Computed values

crystal & symmetry & case & functional & remark & result \\
\hline
intermetallic Nb2Mn3Sn & R-3m & - & MACE-MPA-0 (machine-learned potential) & without LO-TO splitting & highest phonon wavenumber at q = 0 (without LO–TO splitting) 332 cm^-1 \\
TaSi & I41md & on the lattice of TaAs & HSE12s & - & lowest ω_opt(Γ) (< 0 if imaginary) 93.56 cm^-1 \\
LiFe2IO6 & R3 & - & PBEsol & - & net spin moment 0.00 Bohr magnetons per atom \\
SrSiAsP & I2_12_12_1 & - & PBEsol & - & reciprocal of the direction-averaged inverse hole effective mass 0.308 m_e; G_VRH 23.57 GPa; isotropic Young's modulus in the Voigt–Reuss–Hill (VRH) scheme 61.67 GPa; maximum zone-centre phonon frequency ω_max of the modelled cell 477.2 cm^-1; excess enthalpy over a mechanical mixture of I-42d SrSiAs2 and I-42d SrSiP2 6.136 meV/atom; Hill-averaged Poisson ratio 0.308 \\